DFT results

GGA-PBEsol predicts that a neutral vacant Ir site (8-fold site) in Hf4FeIr3 (space group I4/mmm) (supercell size: 32 atoms) (remark: doubtful) has a net spin moment of the cell of 3.63 μB. PBEsol+DMFT predicts that CoPd2Se4 (space group C2/m) has a largest lasting moment of a d shell in the paramagnet of 0.261 μB, a largest instantaneous moment of a d shell of 1.439 μB and a mass enhancement of the quasiparticles of 1.216. AM05 gives a neutral Pt-on-Si antisite defect (4-fold site) in Sr2Pt4Si3 (space group C2) (36-atom cell, μi = μi(pure element)) (remark: doubtful: it includes the strain energy of another functional's geometry) a formation energy of 1.74 eV. PET-OMat-S (machine-learned potential) predicts that the (001) face of MgScZr (space group P4/nmm) (film thickness 13.4 Å) has a surface energy of 1.42 J/m². r²SCAN predicts that P substituting for Te in CdAlBiTe (space group R3m) (1 of 7 replaced) has a lattice constant a of 4.502 Å, a lattice constant c of 22.42 Å, a mean distance from the doped site to its 4 nearest neighbours of 2.464 Å and a change in volume per atom of -2.318 %. GGA-PBEsol gives Ag2CuAu3I8 (space group C2) a formation energy of -0.23 eV per atom. r²SCAN gives Ta5TiC5Si (space group Cm) a lattice constant a of 10.43 Å, a lattice constant b of 3.101 Å, a lattice constant c of 10.20 Å and a β of the conventional cell of 111.1 °. r2SCAN+SOC predicts that the (001) surface of SrMg6La5 (space group Immm) (8.4 Å film) has a computed band gap of 0.00 eV. r2SCAN+D3(BJ) gives S substituting for Se (site 1 of 2) in BPSe4 (space group P222) (1 in 32) (remark: doubtful: the cell isn't fully relaxed) a substitution energy of -0.46 eV. r²SCAN gives BaCdOPo (space group P6_3mc) a mean electron effective mass of 0.13 electron masses. DFT-LDA predicts that Ga substituting for Si (site 2 of 5) in Si4C (space group Imm2) (1 in 40) (remark: doubtful: it includes the strain energy of another functional's geometry) has a substitution energy of 0.59 eV. HLE17 predicts that Cl substituting for O in Ba2ScBiO6 (space group R-3) (1 of 18 replaced) has a net spin moment of the cell of 1.012 μB and a largest spin moment on one atom of 0.163 μB.